First-principles data

VWO5 (I4mm), at 4.5 GPa by PBEsol => change in volume -3.149 %
Pb₂RuNbO₆ (P4/mbm) by PBE => energy of formation -1.59 eV/atom
KInCu₂O₄ (Amm2) by SevenNet-0 (machine-learned potential) => energy of formation -0.85 eV/atom
SnSi2CGe2 (Imm2), +2.4% biaxial strain in the (010) plane by PET-OMAD-S (machine-learned potential) => volume 19.6 Å³/atom
Ce2RuAlO6 (P4/mmm) by PBEsol => volume 11.2 Å³/atom
SRO (Cmcm) by PBEsol => density of states within about 0.2 eV of the Fermi level 0.624 states/eV per atom, energy relative to the I4/mcm structure 27.32 meV/atom
Ti2SnSiO8 (Pmmm), at 16 GPa by r2SCAN => longest distance from O to its first shell of neighbours 2.020 Å, change in volume -5.691 %
In2GaSb3 (P3m1), +3% biaxial strain in the (0001) plane, other dimensions held by PBEsol => mean distance to the nearest neighbour 2.786 Å, shortest distance from Sb to its first shell of neighbours 2.683 Å, longest distance from Sb to its first shell of neighbours 2.857 Å
ordered VS₀.₅Se₁.₅ (P3m1), using the W₂SSe₃ cell parameters by PBE+D3(BJ) => mean distance to the nearest neighbour 2.437 Å, mean distance from the V site to its 6 nearest neighbours 2.452 Å
Zr₄CN₃ (Pm3̄m) by PBEsol => lattice constant a 4.584 Å, density 7.224 g/cm³, mean distance to the nearest neighbour 2.292 Å
Sc3AlN4 (C2/m), -2.4% biaxial strain in the (001) plane by PBEsol => lowest optical phonon at the zone centre (negative if imaginary) 178.1 cm⁻¹
ordered Sn₀.₁₂₅Si₀.₈₇₅C (Pm) by GFN1-xTB (tight binding) (remark: without LO-TO splitting) => top optical phonon 840 cm-1